Calculations on Ag12Mo4O17 [P-4] with r²SCAN+U yield a theoretical density of 6.42 g/cm³ and a decomposition energy (negative if stable) of 67 meV atom⁻¹.
Experimentally, Hg (rhombic) has a density of 14.2 g/cm³. Experimentally, Hg (solid, R-3m) has a cohesive energy of 68 kJ/mol. Calculations on Hg [Fm-3m, No. 225] with r²SCAN+rVV10 yield a theoretical density of 13.50 g/cm³, a crystal binding energy relative to isolated atoms of 0.73 eV atom⁻¹ and a DOS at the Fermi level of 0.338 per eV per atom.
With r²SCAN, we obtain for Al7 Nb2 Zn1 [Amm2, No. 38] a theoretical density of 4.67 g/cm³, a decomposition energy (negative if stable) of 100 meV atom⁻¹, a crystal binding energy relative to isolated atoms of 4.23 eV atom⁻¹ and a DOS at the Fermi level of 0.48 per eV per atom.
In experiments on Mg2SiO4 (Fd-3m), the density is 3.563 g/cm³ (γ (ringwoodite), 298 K). Calculations on Mg2SiO4 [Fd-3m] with r²SCAN yield a theoretical density of 3.58 g/cm³, a decomposition energy (negative if stable) of 53 meV atom⁻¹ and a crystal binding energy relative to isolated atoms of 5.80 eV atom⁻¹.